Calculated properties

trimethylgallium adsorbed on clean InAs(110), non-dissociative adsorption, θ = 0.64 nm⁻²
functional: r2SCAN+rVV10
length of the shortest adsorbate-to-surface Ga-As bond: 2.65 Å
largest change in gallium-carbon bond length on adsorption: 0.051 Å